Calculated properties

| Formula | Case | Functional | Remark | Quadrupole coupling C_Q of ¹⁷O [MHz] |
|---|---|---|---|---|
| InGaZnO₄ in a low-density amorphous state at 4.75 g/cm³ | O atom (bonded to 1 In, 1 Ga and 2 Zn at 1.90 to 2.17 Å), defect-free, quenched sample 8 | r²SCAN with semicore states | such values missed their lab check; a learned potential made the glass; the sign means little, as η is near 1 | -2.26 |